crystal & space group & method & remark & energy difference ΔE with respect to the Imma arrangement having 46% dissimilar-atom pairs [meV per atom] \\
\hline
MgAg2TeSe4 & Cmmm & SCAN+rVV10 & doubtful: it includes the strain energy of another functional's geometry & 129.5 \\